DFT results

At the optB88-vdW level, Zn5NbZr4(110) in P4/mmm (slab thickness = 4.8 Å) shows a work function φ of 4.47 eV.

According to r²SCAN, a (010) film of Mg2NiGa3 (about 8 Å thick (on the ordered crystal's own axes), with Cd for the outermost Mg) has a work function φ of 4.19 eV.

At the HSE level, a slab cut parallel to the (100) plane of CuPd2Sc (thickness ≈ 10 Å, indexed as {110} in the underlying tetragonal cell, Ag substituted for the outermost Cu) shows a work function φ of 3.77 eV.

At the GGA-PBEsol level, a slab cut parallel to the (0001) plane of dihafnium selenide (t ≈ 12 Å, outermost Hf atoms replaced with Sn) (remark: doubtful) shows a work function φ of 3.35 eV.

At the SG4 level, Zn4AuCa5(110) in P4/mmm (slab thickness = 7.6 Å) shows a work function φ of 2.91 eV.

According to HSE, a (100) film of PtB (about 8 Å thick, with Ni for the outermost Pt) has a work function φ of 4.87 eV.

According to BEEF-vdW, the (10-10) surface of Sr3PdSn3Bi2 in P-62m (14.1 Å film) (remark: doubtful) has a work function φ of 3.23 eV.

At the HSE03 level, the (10-10) surface plane of kotulskite (palladium monotelluride) in P6_3/mmc (slab thickness = 10.8 Å) shows a work function φ of 4.92 eV.

According to GGA-PBEsol, NiRh8(001) in I4/mmm (slab thickness = 3.8 Å) has a work function φ of 5.33 eV.

According to GGA-PBEsol, Th2NSbO(100) in I-4m2 (slab thickness = 8.0 Å) has a work function φ of 2.90 eV.

At the HSE level, ordered AlAs0.5Sb0.5(010) in Amm2 (slab thickness = 8.1 Å) shows a work function φ of 4.67 eV.

According to r²SCAN+rVV10, AlZnNi4Hf2(10-10) in P-3m1 (slab thickness = 3.5 Å) has a work function φ of 3.81 eV.